Calculated properties

* a 5-atom Pt cluster on bare rutile TiO2(110), lowest flat-lying form: r²SCAN+rVV10 (remark: depends on the slab's thickness) shortest Pt-Pt distance within the cluster 2.45 Å, shortest distance to a surface O atom 1.95 Å, net Bader charge on the cluster 0.33 e, net Hirshfeld spin moment on the cluster 0.0 μB, adhesion energy against the free cluster frozen in this shape (positive if bound) 5.92 eV
* supported Pt_2 cluster on the θ-TaN(0001) surface with a complete NH layer in the next N positions, most stable three-dimensional or standing geometry: DFT-PBEsol (remark: an idealized termination) shortest Pt-Pt distance within the cluster 2.31 Å, shortest distance to a surface N atom 2.09 Å, net Bader charge on the cluster -0.14 e, net Hirshfeld spin moment on the cluster 0.0 μB, adhesion energy against the free cluster frozen in this shape (positive if bound) 2.29 eV
* a 3-atom Pt cluster on Rh(111), lowest flat-lying form: DFT-PBEsol shortest Pt-Pt distance within the cluster 2.54 Å, shortest distance to a surface Rh atom 2.51 Å, net Bader charge on the cluster -0.52 e, net Hirshfeld spin moment on the cluster 0.0 μB, adhesion energy against the free cluster frozen in this shape (positive if bound) 10.17 eV